Calculated properties

[DFT-LDA] Mg1 S1 Se1 Te4 Zn5 (Pm) (remark: doubtful: it includes the strain energy of another functional's geometry): E_mix (ref. MgZn₅SSe₅ and MgZn₅STe₅, both Pm) = 15.06 meV/atom
[DFT-LDA] MgZn5STe3Se2 (Pm) (remark: doubtful: it includes the strain energy of another functional's geometry): E_mix (ref. MgZn₅SSe₅ and MgZn₅STe₅, both Pm) = 18.96 meV/atom